Relaxed structures from a DFT study of interstitial O near the interface of GeO2 on Ge(001)

They can include metastable forms and reference structures, such as a clean host or a free molecule. Learned potentials proposed many of the starting structures, and made any amorphous part.

A periodic cell (Ge124H6O64, charge -1, net moment 1 μB), relaxed in r2SCAN:
194
Lattice="11.3532 0 0 0 11.3532 0 0.4811 -0.3806 28.5721" pbc="T T T"
H 4.375 9.305 0.054
O 5.005 4.871 0.156
O 5.887 0.367 0.483
O 8.626 8.261 0.79
O 3.179 2.829 0.859
H 11.157 5.402 0.999
Ge 7.202 1.297 1.235
Ge 2.033 7.429 1.224
Ge 1.967 1.658 1.444
Ge 9.824 9.466 1.362
Ge 4.295 4.039 1.541
Ge 10.176 4.348 1.51
Ge 3.863 9.171 1.47
Ge 7.454 7.136 1.575
Ge 2.938 5.649 2.749
Ge 0.222 8.353 2.687
Ge 3.041 11.167 2.704
Ge 8.616 11.19 2.653
Ge 5.925 2.733 2.799
Ge 0.176 2.757 2.767
Ge 5.745 8.355 2.837
Ge 8.721 5.601 2.983
Ge 10.075 1.262 4.102
Ge 4.484 1.238 4.159
Ge 1.552 4.202 4.204
Ge 1.532 9.86 4.165
Ge 7.194 9.853 4.171
Ge 7.264 4.143 4.286
Ge 4.409 6.911 4.275
Ge 10.203 7.016 4.273
Ge 3.021 2.717 5.549
Ge 8.71 2.687 5.618
Ge 2.975 8.415 5.605
Ge 8.677 8.446 5.588
Ge 0.116 11.243 5.607
Ge 5.819 5.523 5.708
Ge 0.192 5.569 5.713
Ge 5.853 11.242 5.674
Ge 1.569 1.323 6.997
Ge 7.271 7.009 7.033
Ge 7.281 1.304 7.077
Ge 4.397 4.094 7.084
Ge 10.1 4.124 7.066
Ge 1.606 7 7.096
Ge 4.406 9.813 7.05
Ge 10.067 9.841 7.067
Ge 2.979 -0.1 8.443
Ge 8.674 -0.105 8.529
Ge 0.176 2.718 8.488
Ge 5.845 2.708 8.503
Ge 3.007 5.554 8.517
Ge 8.671 5.574 8.459
Ge 0.145 8.41 8.486
Ge 5.839 8.403 8.486
Ge 4.395 1.291 9.897
Ge 10.107 1.319 9.936
Ge 1.571 4.137 9.938
Ge 7.252 4.177 9.89
Ge 4.444 6.973 9.93
Ge 10.081 6.978 9.906
Ge 1.582 9.832 9.883
Ge 7.241 9.823 9.938
Ge 11.529 -0.132 11.338
Ge 8.682 2.797 11.325
Ge 3.005 8.415 11.323
Ge 5.785 -0.118 11.351
Ge 3.014 2.719 11.36
Ge 5.849 5.551 11.377
Ge 11.499 5.571 11.355
Ge 8.658 8.379 11.357
Ge 7.185 1.409 12.673
Ge 1.591 6.997 12.744
Ge 10.122 9.782 12.745
Ge 1.608 1.263 12.761
Ge 4.417 4.146 12.811
Ge 10.074 4.194 12.817
Ge 7.25 6.964 12.819
Ge 4.397 9.797 12.808
Ge 8.622 -0.052 13.958
Ge 11.556 2.728 14.138
Ge 3.004 5.604 14.218
Ge 11.542 8.353 14.234
Ge 2.974 -0.159 14.27
Ge 5.821 2.742 14.281
Ge 8.674 5.621 14.332
Ge 5.797 8.354 14.258
Ge 10.08 1.256 15.387
Ge 7.3 9.884 15.417
Ge 1.569 4.164 15.577
Ge 4.44 1.205 15.673
Ge 7.208 4.211 15.739
Ge 1.568 9.768 15.73
Ge 4.318 7.018 15.778
Ge 10.13 7.028 15.79
Ge 8.897 2.809 16.832
Ge 9.175 9.102 16.75
Ge 10.971 10.836 16.771
Ge 3.198 2.921 16.952
Ge 5.94 11.124 16.973
Ge 11.309 5.268 17.075
O 10.068 4.038 17.238
Ge 5.573 5.416 17.237
O 4.556 3.973 17.334
Ge 2.902 8.397 17.348
H 6.79 0.683 17.852
O 11.066 0.197 18.392
O 8.535 2.024 18.371
O 1.964 7.273 18.406
O 8.732 9.576 18.377
O 2.465 2.508 18.498
H 0.505 5.377 18.475
Ge 4.646 9.708 18.487
O 7.979 7.122 18.754
O 5.578 5.976 18.922
O 10.594 7.445 19.235
O 3.941 -0.253 19.331
O 6.973 3.936 19.495
O 1.271 9.58 19.495
O 5.469 8.661 19.597
Ge 0.869 7.884 19.694
Ge 9.095 8.398 19.698
Ge 8.377 2.953 19.854
Ge 6.654 7.362 19.909
Ge 11.289 10.675 19.907
Ge 2.759 3.092 20.135
O 9.882 3.794 20.098
O 3.955 4.345 20.156
Ge 5.658 4.639 20.49
O 10.08 9.679 20.624
O 1.31 3.885 20.678
Ge 4.025 0.274 20.989
O 0.555 0.536 20.993
O 7.866 8.229 20.962
O 3.095 1.731 21.158
O 8.091 1.931 21.232
O 6.093 6.209 21.289
O 5.689 0.642 21.381
Ge 11.071 3.792 21.373
O 1.21 7.415 21.351
O 5.847 3.593 21.943
O 3.451 10.37 22.035
Ge 6.54 2.013 22.058
O 10.814 5.287 22.204
O 5.494 8.434 22.375
O 10.8 2.537 22.547
Ge 11.528 0.948 22.641
Ge 11.722 6.679 22.709
Ge 6.054 6.968 23.23
Ge 4.407 9.502 23.224
O 10.459 -0.243 23.298
O 7.685 6.258 23.492
O 10.407 7.535 23.535
O 1.561 1.038 23.703
O 6.829 1.699 23.747
O 3.529 3.04 23.682
O 4.533 6.039 23.654
H 3.866 3.92 23.901
O 1.636 6.275 23.852
O 3.184 8.624 24.123
O 5.069 10.75 24.27
Ge 9.147 6.656 24.419
Ge 3.185 6.903 24.417
O 7.971 10.506 24.414
Ge 6.579 0.196 24.578
Ge 2.215 2.384 24.599
Ge 9.581 -0.229 24.811
O 0.978 3.591 24.844
O 5.947 7.958 24.796
O 9.954 5.215 25.058
H 9.557 1.133 25.476
O 8.609 7.56 25.837
Ge 11.199 4.353 25.913
O 10.207 9.873 25.862
O 2.87 1.712 26.086
O 3.117 6.594 26.165
Ge 6.923 7.881 26.203
O 6.476 0.688 26.269
O 1.576 10.461 26.331
O 10.4 3.031 26.776
O 0.588 7.86 26.773
Ge 11.545 9.551 26.891
Ge 2.644 0.284 27.038
O 6.3 6.531 27.142
O 0.765 5.2 27.163
O 6.679 9.319 27.193
Ge 1.761 6.657 27.292
Ge 5.904 10.877 27.421
O 4.146 10.838 27.463
O 8.092 4.32 27.647
Ge 9.358 3.217 28.178
Ge 6.93 5.444 28.346
O 1.773 0.713 28.502
O 8.632 1.629 28.492
O 11.064 9.883 28.554

A periodic cell (Ge124H6O64, charge -2), relaxed in r2SCAN:
194
Lattice="11.3532 0 0 0 11.3532 0 0.4811 -0.3806 28.5721" pbc="T T T"
O 5.032 4.832 0.143
H 4.401 9.285 0.058
O 5.913 0.35 0.489
O 3.188 2.818 0.849
O 8.624 8.253 0.791
H 11.172 5.394 0.998
Ge 7.223 1.3 1.234
Ge 2.059 7.421 1.237
Ge 9.818 9.47 1.346
Ge 1.975 1.651 1.45
Ge 4.309 4.022 1.538
Ge 10.193 4.339 1.509
Ge 3.884 9.164 1.474
Ge 7.462 7.126 1.589
Ge 0.234 8.359 2.665
Ge 3.058 11.161 2.701
Ge 8.631 11.19 2.653
Ge 5.94 2.727 2.797
Ge 0.193 2.751 2.773
Ge 2.963 5.636 2.75
Ge 5.759 8.349 2.847
Ge 8.738 5.591 2.981
Ge 10.093 1.255 4.108
Ge 4.502 1.231 4.159
Ge 1.572 4.197 4.207
Ge 7.212 9.85 4.174
Ge 1.548 9.853 4.161
Ge 7.283 4.135 4.287
Ge 4.426 6.901 4.282
Ge 10.223 7.016 4.26
Ge 3.043 2.712 5.546
Ge 8.728 2.681 5.618
Ge 2.991 8.408 5.603
Ge 8.699 8.442 5.58
Ge 0.136 11.236 5.607
Ge 5.842 5.515 5.708
Ge 0.21 5.57 5.703
Ge 5.871 11.238 5.672
Ge 1.593 1.317 6.993
Ge 7.296 7.003 7.029
Ge 4.426 9.807 7.049
Ge 7.302 1.297 7.078
Ge 4.421 4.084 7.086
Ge 10.123 4.121 7.063
Ge 1.624 6.992 7.095
Ge 10.088 9.829 7.068
Ge 3.003 -0.104 8.435
Ge 8.696 -0.114 8.521
Ge 0.204 2.716 8.477
Ge 5.87 2.697 8.503
Ge 3.031 5.547 8.507
Ge 8.696 5.568 8.451
Ge 0.167 8.398 8.485
Ge 5.865 8.398 8.475
Ge 4.417 1.282 9.902
Ge 10.139 1.308 9.923
Ge 1.604 4.129 9.937
Ge 7.285 4.167 9.886
Ge 4.47 6.966 9.92
Ge 10.104 6.965 9.913
Ge 1.611 9.824 9.876
Ge 7.263 9.817 9.938
Ge 0.211 -0.137 11.32
Ge 5.803 -0.131 11.348
Ge 8.725 2.782 11.303
Ge 11.531 5.556 11.347
Ge 3.038 8.414 11.305
Ge 8.679 8.374 11.348
Ge 3.046 2.717 11.359
Ge 5.872 5.539 11.353
Ge 7.215 1.404 12.649
Ge 1.635 6.989 12.727
Ge 10.151 9.787 12.731
Ge 1.637 1.255 12.76
Ge 4.46 4.14 12.813
Ge 10.122 4.161 12.811
Ge 7.263 6.952 12.799
Ge 4.416 9.783 12.824
Ge 8.647 -0.05 13.926
Ge 0.238 2.687 14.151
Ge 3.044 5.606 14.195
Ge 0.24 8.36 14.197
Ge 3.006 -0.147 14.277
Ge 5.896 2.75 14.257
Ge 8.678 5.571 14.257
Ge 5.797 8.315 14.252
Ge 10.054 1.256 15.416
Ge 7.328 9.856 15.358
Ge 1.664 4.125 15.56
Ge 4.503 1.233 15.657
Ge 7.196 4.271 15.748
Ge 10.171 6.957 15.661
Ge 4.371 6.941 15.819
Ge 1.58 9.78 15.752
Ge 9.18 8.977 16.639
Ge 10.916 10.78 16.743
Ge 8.91 2.896 16.809
Ge 6.012 -0.223 16.918
Ge 3.366 2.99 16.958
Ge 11.367 5.245 16.965
O 10.193 3.982 17.331
Ge 2.977 8.411 17.296
O 4.734 3.987 17.406
Ge 5.734 5.565 17.386
H 6.89 0.665 17.796
O 7.06 6.739 17.972
H 0.572 5.579 18.328
O 8.516 9.162 18.273
O 10.855 0.157 18.377
O 8.439 2.165 18.363
O 2.543 2.482 18.445
Ge 4.714 9.731 18.429
O 2.05 7.428 18.522
O 5.109 5.94 19.139
O 10.664 7.564 19.295
O 3.962 11.078 19.306
O 6.763 4.037 19.544
Ge 6.429 7.191 19.639
O 5.592 8.751 19.594
Ge 9.211 8.495 19.727
O 1.176 9.742 19.698
Ge 8.191 3.066 19.839
Ge 0.955 8.007 19.77
Ge 11.149 10.801 19.94
Ge 2.597 2.996 20.117
O 9.608 4.012 20.198
O 1.051 3.713 20.464
O 3.718 4.255 20.474
O 7.978 7.579 20.495
Ge 5.428 4.662 20.598
O 9.836 9.864 20.64
Ge 3.945 0.236 20.966
O 11.584 0.744 20.987
O 2.857 1.583 21.103
O 7.956 1.955 21.163
Ge 10.914 3.866 21.333
O 5.992 6.226 21.345
O 5.566 0.685 21.433
O 1.245 7.527 21.427
O 5.787 3.623 22.041
O 3.425 10.308 22.012
Ge 6.461 2.036 22.084
O 10.861 5.39 22.139
O 5.593 8.508 22.391
O 10.653 2.704 22.614
Ge 11.306 1.087 22.674
Ge 0.388 6.741 22.749
Ge 6.037 6.947 23.165
Ge 4.416 9.497 23.212
O 10.212 -0.105 23.278
O 7.706 6.306 23.453
O 10.394 7.587 23.533
O 3.48 2.895 23.624
O 4.495 6.042 23.612
O 1.348 1.044 23.727
O 6.856 1.664 23.743
H 3.797 3.801 23.746
O 1.619 6.31 23.911
O 3.193 8.621 24.111
O 5.017 10.766 24.274
Ge 9.141 6.686 24.416
Ge 3.198 6.909 24.441
O 7.897 10.456 24.513
Ge 6.529 0.194 24.603
Ge 2.147 2.341 24.583
O 1.015 3.639 24.845
O 5.895 7.887 24.794
Ge 9.507 -0.262 24.873
O 9.993 5.258 25.032
H 9.499 1.036 25.655
O 10.29 9.784 25.721
O 8.579 7.562 25.841
Ge 11.21 4.376 25.908
O 2.825 1.66 26.052
O 3.134 6.617 26.19
Ge 6.883 7.866 26.191
O 6.414 0.71 26.284
O 1.591 10.406 26.362
O 10.397 3.046 26.746
O 0.573 7.827 26.844
Ge 11.533 9.518 26.884
Ge 2.624 0.264 27.056
O 0.787 5.186 27.172
O 6.289 6.534 27.172
O 6.647 9.322 27.161
Ge 1.783 6.643 27.328
Ge 5.888 10.878 27.439
O 4.131 10.848 27.511
O 8.123 4.348 27.637
Ge 9.373 3.225 28.169
Ge 6.94 5.44 28.358
O 1.752 0.722 28.508
O 8.626 1.643 28.471
O 10.948 9.92 28.494

A periodic cell (Ge124H6O64, charge -1, net moment 1 μB), relaxed in r2SCAN:
194
Lattice="11.3532 0 0 0 11.3532 0 0.4811 -0.3806 28.5721" pbc="T T T"
O 5.032 4.829 0.137
H 4.407 9.277 0.054
O 5.906 0.354 0.503
O 3.187 2.817 0.847
O 8.622 8.252 0.787
H 11.175 5.394 0.998
Ge 7.222 1.303 1.235
Ge 2.059 7.419 1.232
Ge 9.817 9.471 1.332
Ge 1.974 1.651 1.443
Ge 4.309 4.022 1.53
Ge 10.193 4.338 1.501
Ge 3.885 9.161 1.469
Ge 7.461 7.124 1.583
Ge 8.634 11.19 2.647
Ge 2.964 5.637 2.745
Ge 0.234 8.361 2.655
Ge 3.06 11.161 2.692
Ge 5.94 2.73 2.795
Ge 0.193 2.751 2.766
Ge 5.761 8.348 2.842
Ge 8.739 5.59 2.975
Ge 10.094 1.255 4.1
Ge 4.504 1.231 4.151
Ge 1.573 4.197 4.199
Ge 10.224 7.018 4.25
Ge 1.549 9.854 4.151
Ge 7.214 9.85 4.165
Ge 7.284 4.137 4.281
Ge 4.429 6.9 4.274
Ge 3.044 2.712 5.538
Ge 8.73 2.682 5.61
Ge 2.992 8.409 5.593
Ge 8.701 8.442 5.572
Ge 0.14 11.236 5.598
Ge 5.844 5.516 5.703
Ge 0.213 5.573 5.695
Ge 5.874 11.239 5.664
Ge 1.596 1.316 6.984
Ge 7.299 7.003 7.021
Ge 4.428 9.807 7.037
Ge 7.303 1.299 7.069
Ge 4.423 4.085 7.077
Ge 10.126 4.123 7.051
Ge 1.628 6.994 7.085
Ge 10.091 9.83 7.056
Ge 3.006 -0.105 8.429
Ge 8.701 5.569 8.445
Ge 8.7 -0.112 8.512
Ge 0.207 2.717 8.469
Ge 5.871 2.698 8.496
Ge 3.033 5.549 8.501
Ge 0.171 8.402 8.477
Ge 5.867 8.398 8.467
Ge 4.418 1.283 9.891
Ge 10.144 1.308 9.911
Ge 1.605 4.129 9.925
Ge 7.287 4.168 9.876
Ge 4.473 6.968 9.91
Ge 10.111 6.969 9.902
Ge 1.613 9.825 9.868
Ge 7.266 9.818 9.923
Ge 0.214 -0.135 11.32
Ge 5.808 -0.129 11.339
Ge 8.728 2.782 11.296
Ge 5.876 5.542 11.349
Ge 11.538 5.561 11.343
Ge 3.042 8.414 11.305
Ge 8.685 8.379 11.339
Ge 3.042 2.715 11.354
Ge 7.225 1.397 12.636
Ge 1.642 6.99 12.726
Ge 10.158 9.784 12.723
Ge 1.638 1.254 12.759
Ge 4.46 4.136 12.797
Ge 10.126 4.163 12.796
Ge 7.27 6.961 12.785
Ge 4.418 9.792 12.813
Ge 8.654 -0.051 13.934
Ge 0.241 2.7 14.158
Ge 5.896 2.741 14.246
Ge 3.051 5.597 14.205
Ge 5.81 8.326 14.246
Ge 0.242 8.359 14.201
Ge 3.01 -0.145 14.285
Ge 8.682 5.578 14.256
Ge 10.063 1.261 15.409
Ge 7.333 9.86 15.368
Ge 1.663 4.13 15.573
Ge 4.516 1.23 15.657
Ge 7.185 4.271 15.713
Ge 10.172 6.96 15.662
Ge 1.586 9.776 15.747
Ge 4.385 6.955 15.796
Ge 9.179 8.973 16.657
Ge 8.901 2.901 16.827
Ge 10.913 10.785 16.763
Ge 6.015 -0.225 16.933
Ge 3.37 2.982 16.965
Ge 11.367 5.255 16.985
O 10.178 3.997 17.317
Ge 2.983 8.407 17.325
O 4.731 4.014 17.366
Ge 5.718 5.575 17.453
H 6.896 0.663 17.807
O 7.077 6.681 18.032
O 8.503 9.135 18.283
O 10.851 0.168 18.387
O 8.412 2.184 18.37
H 0.557 5.571 18.356
O 2.579 2.461 18.454
O 2.04 7.426 18.526
Ge 4.727 9.728 18.455
O 5.063 5.964 19.158
O 10.665 7.566 19.299
O 3.96 11.07 19.317
O 6.718 4.034 19.545
O 5.62 8.75 19.603
Ge 6.429 7.177 19.696
Ge 9.211 8.489 19.745
O 1.169 9.748 19.679
Ge 0.951 8.014 19.783
Ge 8.163 3.084 19.854
Ge 11.146 10.807 19.951
Ge 2.582 2.985 20.128
O 9.581 4.03 20.193
O 1.016 3.687 20.405
O 3.693 4.257 20.481
O 7.986 7.58 20.528
Ge 5.4 4.657 20.626
O 9.832 9.868 20.642
Ge 3.936 0.232 20.979
O 11.575 0.75 20.995
O 2.84 1.573 21.11
O 7.941 1.969 21.171
Ge 10.904 3.876 21.316
O 5.558 0.691 21.427
O 5.996 6.218 21.351
O 1.25 7.556 21.441
O 3.422 10.296 22.013
Ge 6.449 2.034 22.1
O 5.769 3.621 22.06
O 10.877 5.412 22.092
O 5.588 8.498 22.396
O 10.652 2.726 22.606
Ge 11.285 1.101 22.681
Ge 0.394 6.745 22.753
Ge 6.045 6.959 23.201
Ge 4.412 9.491 23.22
O 10.168 -0.073 23.273
O 7.708 6.31 23.464
O 10.397 7.584 23.535
O 3.457 2.88 23.601
O 4.513 6.042 23.631
O 1.325 1.038 23.734
O 6.848 1.659 23.754
H 3.824 3.757 23.778
O 1.628 6.295 23.902
O 3.193 8.612 24.118
O 5.008 10.77 24.27
Ge 9.147 6.687 24.427
Ge 3.2 6.899 24.447
O 7.888 10.448 24.529
Ge 6.522 0.188 24.615
Ge 2.142 2.328 24.587
O 5.909 7.912 24.808
Ge 9.498 -0.263 24.881
O 1.02 3.633 24.853
O 10.004 5.254 25.017
H 9.492 1.02 25.685
O 10.31 9.774 25.689
Ge 11.211 4.37 25.909
O 8.59 7.559 25.855
O 2.834 1.647 26.048
O 3.131 6.604 26.193
Ge 6.895 7.875 26.208
O 6.404 0.709 26.293
O 1.6 10.392 26.362
O 10.392 3.041 26.741
O 0.569 7.819 26.842
Ge 11.533 9.512 26.871
Ge 2.627 0.255 27.056
O 0.781 5.18 27.177
O 6.288 6.538 27.172
O 6.662 9.327 27.182
Ge 1.778 6.635 27.327
O 4.131 10.839 27.522
Ge 5.887 10.877 27.453
O 8.124 4.351 27.63
Ge 9.369 3.223 28.163
Ge 6.939 5.438 28.353
O 1.75 0.718 28.505
O 8.62 1.643 28.47
O 10.934 9.92 28.475

A periodic cell (Ge124H6O64), relaxed in r2SCAN:
194
Lattice="11.3532 0 0 0 11.3532 0 0.4811 -0.3806 28.5721" pbc="T T T"
O 4.991 4.828 0.113
H 4.347 9.246 0.074
O 5.788 0.533 0.635
O 3.153 2.816 0.824
O 8.57 8.215 0.793
H 11.133 5.414 1.024
Ge 7.213 1.354 1.334
Ge 2.023 7.427 1.301
Ge 9.755 9.458 1.319
Ge 1.961 1.64 1.445
Ge 4.27 4.019 1.516
Ge 10.172 4.348 1.545
Ge 3.856 9.154 1.501
Ge 7.442 7.1 1.664
Ge 0.184 8.385 2.666
Ge 3.045 11.17 2.71
Ge 8.602 11.175 2.663
Ge 0.173 2.739 2.766
Ge 5.906 2.782 2.832
Ge 2.935 5.622 2.756
Ge 5.728 8.343 2.869
Ge 8.731 5.587 3.035
Ge 10.063 1.252 4.098
Ge 4.48 1.251 4.162
Ge 1.541 4.189 4.204
Ge 1.512 9.871 4.152
Ge 7.179 9.851 4.181
Ge 7.243 4.161 4.32
Ge 4.385 6.897 4.285
Ge 10.205 7.038 4.276
Ge 3.011 2.717 5.541
Ge 8.689 2.679 5.599
Ge 2.947 8.414 5.583
Ge 8.667 8.45 5.58
Ge 0.103 11.244 5.597
Ge 5.801 5.537 5.72
Ge 0.187 5.575 5.695
Ge 5.841 11.25 5.664
Ge 1.556 1.324 6.971
Ge 10.071 4.133 7.027
Ge 7.255 7.021 7.017
Ge 4.383 9.818 7.017
Ge 7.276 1.302 7.066
Ge 4.384 4.095 7.074
Ge 1.593 7 7.08
Ge 10.058 9.837 7.054
Ge 2.963 -0.098 8.402
Ge 0.144 2.721 8.421
Ge 8.649 5.579 8.42
Ge 5.823 8.417 8.439
Ge 8.665 -0.112 8.502
Ge 5.838 2.708 8.47
Ge 2.995 5.56 8.487
Ge 11.485 8.402 8.461
Ge 4.384 1.293 9.846
Ge 1.573 9.833 9.843
Ge 10.108 1.316 9.889
Ge 1.53 4.133 9.858
Ge 7.24 4.18 9.854
Ge 4.434 6.995 9.882
Ge 10.052 6.975 9.873
Ge 7.222 9.819 9.899
Ge 5.771 -0.118 11.284
Ge 11.53 -0.13 11.286
Ge 2.956 2.711 11.251
Ge 8.685 2.786 11.251
Ge 5.82 5.561 11.306
Ge 11.473 5.552 11.277
Ge 3.005 8.438 11.269
Ge 8.637 8.384 11.316
Ge 7.173 1.41 12.581
Ge 1.557 7.004 12.627
Ge 1.623 1.25 12.715
Ge 4.304 4.177 12.668
Ge 10.093 9.822 12.695
Ge 10.096 4.143 12.751
Ge 7.227 6.952 12.76
Ge 4.384 9.837 12.771
Ge 8.607 -0.001 13.918
Ge 5.708 2.747 14.028
Ge 0.239 2.693 14.086
Ge 2.913 5.62 14.106
Ge 11.556 8.371 14.112
Ge 8.692 5.574 14.191
Ge 5.781 8.382 14.164
Ge 3.002 -0.111 14.277
Ge 7.313 9.883 15.337
Ge 10.192 1.159 15.365
Ge 7.061 4.211 15.426
Ge 1.596 4.126 15.545
Ge 10.18 6.959 15.586
Ge 4.239 7.056 15.625
Ge 4.517 1.296 15.652
Ge 1.595 9.718 15.682
O 7.542 2.824 16.431
Ge 9.167 8.941 16.577
Ge 10.973 10.676 16.702
Ge 6.027 -0.188 16.914
Ge 3.333 3.055 16.942
Ge 11.258 5.218 16.938
Ge 5.596 5.504 16.88
Ge 9.173 2.548 17.032
O 9.804 4.192 17.083
Ge 2.94 8.396 17.297
O 4.47 4.289 17.547
H 6.892 0.62 17.877
O 6.437 6.393 18.18
O 8.411 8.823 18.188
O 10.979 0.125 18.301
O 2.518 2.48 18.411
H 0.382 5.467 18.352
Ge 4.709 9.73 18.39
O 2.058 7.396 18.556
O 8.836 1.952 18.657
O 4.019 -0.25 19.277
O 10.692 7.503 19.379
O 6.839 3.803 19.595
O 5.51 8.719 19.624
Ge 6.392 7.214 19.732
Ge 9.217 8.424 19.684
Ge 0.984 7.979 19.829
O 1.169 9.715 19.755
Ge 11.146 10.796 19.892
Ge 8.359 2.982 19.974
Ge 2.661 2.96 20.086
O 9.707 4.055 20.247
O 3.933 4.131 20.278
O 1.202 3.802 20.522
O 7.976 7.497 20.467
O 9.744 9.898 20.478
Ge 5.589 4.381 20.712
Ge 4.037 0.243 20.94
O 11.538 0.75 20.944
O 5.703 6.111 20.916
O 2.901 1.554 21.089
O 5.658 0.748 21.37
O 8.126 1.966 21.372
Ge 11.038 3.908 21.371
O 1.303 7.538 21.492
O 3.57 10.23 21.908
Ge 6.594 1.956 22.215
O 5.911 3.57 22.23
O 10.939 5.413 22.201
Ge 11.292 1.071 22.645
O 10.768 2.731 22.622
O 5.731 8.406 22.6
Ge 0.487 6.737 22.832
O 10.111 -0.044 23.23
Ge 4.473 9.497 23.202
O 3.432 2.827 23.62
O 1.335 0.945 23.695
O 7.766 6.437 23.734
O 10.512 7.579 23.662
Ge 6.174 7.186 23.807
O 6.939 1.585 23.865
O 1.766 6.256 23.928
H 3.939 3.549 24.012
O 4.732 6.152 24.013
O 3.269 8.632 24.126
O 5.057 10.826 24.178
Ge 2.134 2.21 24.605
Ge 9.297 6.736 24.643
Ge 3.244 6.949 24.591
O 7.957 10.388 24.627
Ge 6.579 0.109 24.709
Ge 9.566 -0.264 24.885
O 1.02 3.515 24.913
O 10.083 5.25 25.143
O 6.092 8.261 25.203
O 10.49 9.791 25.576
H 9.568 1.008 25.706
O 2.846 1.485 26.028
Ge 11.273 4.296 26.005
O 8.785 7.633 26.074
O 3.126 6.732 26.325
O 6.439 0.648 26.366
O 1.719 10.161 26.493
Ge 7.137 8.005 26.567
O 10.4 3 26.816
O 0.461 7.712 26.91
Ge 11.536 9.433 26.898
Ge 2.671 0.128 27.095
O 0.905 5.091 27.226
O 6.416 6.583 27.272
Ge 1.754 6.63 27.442
O 4.203 10.738 27.505
O 6.936 9.43 27.563
Ge 5.943 10.898 27.61
O 8.111 4.322 27.665
Ge 9.357 3.207 28.225
Ge 6.948 5.393 28.446
O 10.818 9.901 28.43
O 1.775 0.641 28.508
O 8.607 1.63 28.53
